First-principles data

In experiments on NaNbO3 (Pbcm), the band gap is 3.4 eV (photoconductivity). HSE06@PBE predicts that ilmenite-type NaNbO3 [R-3] has a theoretical band gap of 6.1 eV. r2SCAN predicts that intermetallic FePt4Ni3 [P4mm, tetragonal] (remark: doubtful: it includes the strain energy of another functional's geometry) has a formation energy of -0.1 eV per atom. PBEsol predicts that Mg7PbSe6Te2 [Amm2, orthorhombic] (uniaxial strain ∥ [001]: -2.4%) has a hole mass (harmonic mean over directions) of 2.139 m_e, an energy relative to the unstrained cell of 0.895 meV/atom and a uniaxial stress, positive in tension of -0.389 GPa. rev-vdW-DF2 predicts that GeSnBr2I2 [R3m, rhombohedral] (uniaxial strain ∥ [1-100]: +2.4%) has an electron effective mass of 0.37 electron masses. PET-OMat-S (machine-learned potential) gives arsenic (As) [Imma, orthorhombic] (pressure: 2 GPa) (remark: doubtful: it includes the strain energy of another functional's geometry) an enthalpy relative to the Cmce structure of -25.32 meV/atom. SevenNet-l3i5 (machine-learned potential) gives Hf4Se5Te3 [Cm] (Cm order with 50% unlike pairs) (remark: doubtful: it includes the strain energy of another functional's geometry) an energy relative to the Cm order with 33% unlike pairs of -2.421 meV/atom. PBE predicts that Ba3HfTi2O9 [Amm2] has a theoretical band gap of 2.6 eV. r²SCAN+D4 gives MgZnCl4 [C2/m] (+1.6% biaxial strain in the (100) plane) (remark: doubtful: it includes the strain energy of another functional's geometry) an energy relative to the unstrained cell of 3.741 meV/atom. PBE predicts that SnGeC14 [P-42m, tetragonal] has an elastic constant C33 of 583.6 GPa, an elastic constant C44 of 267.6 GPa and a hole mass (harmonic mean over directions) of 0.367 m_e. PBE predicts that hexagonal La2O3 [P-3m1] (-4.5% biaxial strain in the (11-20) plane, other dimensions held) (remark: doubtful) has an electron effective mass of 1.41 electron masses. PET-OMat-S (machine-learned potential) predicts that the hafnium zirconium vanadium nitride HfZr2VN4 [C2/m, monoclinic] has a volume of 11 Å³ per atom. Stillinger-Weber (force field) predicts that Cd2ZnSeTe2 [P3m1, trigonal] (under biaxial strain of +1.5% in the (0001) plane, other dimensions fixed) (remark: without LO-TO splitting) has a highest zone-center phonon of 261 cm⁻¹. PBE predicts that alpha-trizinc divanadate ((100) biaxial strain, ε = +0.8%) has a hole mass (harmonic mean over directions) of 1.550 m_e, an energy relative to the unstrained cell of 0.782 meV/atom and a mean in-plane stress, positive in tension of 1.593 GPa. LDA predicts that intermetallic TaCo [P-6m2, hexagonal] has a density of states within about 0.2 eV of the Fermi level of 1.546 states/eV per atom, a mean Fermi velocity of 2.822 10⁵ m/s, a spin polarisation near the Fermi level of -9.66 % and a largest spin moment on one atom of 0.456 μB. LDA gives SnSi3O8 [Cmmm, orthorhombic] (uniaxial strain ∥ [001]: -2.4%) a lattice constant a of 6.057 Å, a lattice constant b of 6.203 Å, a lattice constant c of 5.505 Å, a density of 5.314 g/cm³, a mean distance to the nearest neighbour of 1.787 Å and a shortest distance from Sn to its first shell of neighbours of 1.960 Å. In the lab, SrTiO3 (Pm-3m) at ambient pressure shows a Debye temperature of 490 K. In the lab, SrTiO3 (perovskite, Pm-3m) at ambient pressure shows a transverse speed of sound of 4.778 km/s (298 K, Hill average of single-crystal elastic constants, ultrasonic pulse). In the lab, SrTiO3 (perovskite, cubic, Pm-3m) at ambient pressure shows a longitudinal speed of sound of 8.029 km/s (298 K, Hill average of single-crystal constants, ultrasonic pulse). MACE-MPA-0 (machine-learned potential) predicts that cubic SrTiO3 [Pm-3m] (at 4.5 GPa) has a longitudinal speed of sound in a polycrystal of 8.225 km/s, a transverse speed of sound in a polycrystal of 4.751 km/s and an elastic Debye temperature of 686.6 K.